Simulation summary

Na2LaTlI6 (R3) by DFT (r2SCAN) => formation energy -1.58 eV per atom
Nb2Hf (#189) by DFT-LDA => density of states within about 0.2 eV of the Fermi level 1.489 states/eV per atom
AgZr5 (#123) by DFT (PBEsol) => bulk modulus 102 GPa
TiHf2Te6 (#164), +1% biaxial strain in the (0001) plane by rVV10 => volume 30.6 Å³ per atom
LaSc (#129) by DFT-LDA => formation energy 0.08 eV per atom
ordered Ga0.5Al0.5As (#156), +0.5% biaxial strain in the (0001) plane by DFT (r2SCAN) => lowest optical phonon at the zone centre (negative if imaginary) 65.01 cm⁻¹, mean lattice thermal conductivity at 300 K 43.26 W/(m K), lattice thermal conductivity across the c axis at 300 K 46.82 W/(m K), mean lattice thermal conductivity at 300 K with a single isotope of each element 44.13 W/(m K) [measured: unstrained Ga0.5Al0.5As (alloy, F-43m): thermal conductivity 11 W/(m K) (alloy)]
TiScP2 (#166), at 20 GPa by DFT (r2SCAN) => lattice constant a 3.467 Å, lattice constant c 17.19 Å, density 4.310 g/cm³, mean distance to the nearest neighbour 2.440 Å, shortest distance from Sc to its first shell of neighbours 2.506 Å, longest distance from Sc to its first shell of neighbours 2.506 Å
V2SrO6 (#12), +2.4% biaxial strain in the (010) plane by hybrid DFT (HSE06) => calculated smallest direct gap 4.361 eV
Fe2Co3 (I4/mmm) by HSE12 => net magnetic moment 2.35 μB per atom
Al3Ni2Pt (#123) by DFT (r2SCAN) => resistivity from phonons at 300 K (in the basal plane) 9.876 μΩ cm, resistivity from phonons at 300 K (along c) 12.50 μΩ cm, electron-phonon coupling constant λ 0.515, electrons' mean free path at 300 K 12.78 nm
HgAu2SiSe2Te2 (#42) by PET-MAD-S 1.6 (machine-learned potential) => formation energy -0.09 eV per atom
NiPd (#221) by hybrid DFT (HSE06) => density of states within about 0.2 eV of the Fermi level 0.616 states/eV per atom, spin polarisation near the Fermi level -78.46 %, largest spin moment on one atom 1.160 μB
GeC2N4 (#224) by HSE06+BSE => binding energy of the lowest direct exciton 2.167 eV, energy of the lowest bright exciton 3.997 eV, refractive index at 589 nm with excitons 1.682
ordered Al1.5Ga0.5O3 (#7) by DFT (r2SCAN) => mean electronic relative permittivity 3.433, long-wavelength refractive index (mean over directions) 1.853
InMoTaC (#187) by DFT (PBEsol) => bulk modulus 185 GPa
Y2Zn6Ga (P-3m1) by r2SCAN+SOC (remark: doubtful: it includes the strain energy of another functional's geometry) => formation energy -0.37 eV per atom
Mg3Cd2STe4 (#160) by DFT (r2SCAN) => formation energy -0.89 eV per atom
Al2InP2Sb (#119), at 2 GPa by DFT (PBEsol) (remark: without LO-TO splitting) => highest zone-center phonon frequency 406 cm⁻¹
AuAsO4 (I-4) by mBJ (remark: doubtful) => mean electron effective mass 3.51 electron masses
TiTlAuAg2S4 (#111) by mBEEF => formation energy -0.61 eV per atom
ordered Ta0.5Nb0.5Co3 (#225), +3% biaxial strain in the (110) plane, other dimensions held by DFT (PBEsol) => electron-phonon coupling constant λ 0.212, electrons' mean free path at 300 K 7.419 nm
TlKH2Cl4 (#97) by PET-MAD-S 1.6 (machine-learned potential) => volume 24.2 Å³ per atom
Ga2In2P3Sb (#160) by DFT (PBEsol) (remark: without LO-TO splitting) => highest zone-center phonon frequency 353 cm⁻¹
ordered Sn0.4Si0.3Ge0.3 (#8) by SevenNet-0 (machine-learned potential) => volume 27.2 Å³ per atom
AgPd3 (#221) by MACE-MPA-0 (machine-learned potential) (remark: without LO-TO splitting) => highest zone-center phonon frequency 181 cm⁻¹
Al2CuMo (#123) by DFT (r2SCAN) => density 6.353 g/cm³, mean distance to the nearest neighbour 2.655 Å, lattice constant a 3.991 Å, lattice constant c 3.503 Å, mean distance from the Mo site to its 12 nearest neighbours 2.711 Å
Cd3TeS2 (#5) by DD-r2SCANH => calculated band gap 1.52 eV
ordered Sr0.5Ca1.5Cu (#99) by DFT (r2SCAN) => calculated band gap 0.00 eV
Cu3InY2O6 (#12) by PET-MAD-S 1.6+D3(BJ) (machine-learned potential) => volume 14.6 Å³ per atom
Sn4Pb (I4/m) by DFT (PBEsol) (remark: doubtful) => density of states within about 0.4 eV of the Fermi level 0.464 states/eV per atom
RhLi2O2F (#164) by DFT (PBEsol) => bulk modulus 104 GPa
Al2MoNaF6 (#225) by r2SCAN+rVV10 => formation energy -2.07 eV per atom